Simulation summary

Formula  Case  Theory  Remark  Result
isolated neutral Ti–W atom pair  lowest state found, referenced to the free atoms  scalar-relativistic PBE0  not checked against measurements; lacks spin-orbit coupling, which matters here  E_int at R = 1 Å 125.4 eV; E_int at R = 1.1 Å 74.36 eV; E_int at R = 1.2 Å 43.39 eV; E_int at R = 1.3 Å 24.34 eV; E_int at R = 1.4 Å 12.82 eV; E_int at R = 1.5 Å 5.962 eV
isolated neutral Mn–Ru atom pair  lowest state found, referenced to the free atoms  scalar-relativistic MP2  not checked against measurements  E_int at R = 0.8 Å 295.9 eV; E_int at R = 0.9 Å 170.0 eV; E_int at R = 1 Å 98.64 eV; E_int at R = 1.1 Å 55.96 eV; E_int at R = 1.6 Å 2.957 eV; E_int at R = 1.8 Å 1.031 eV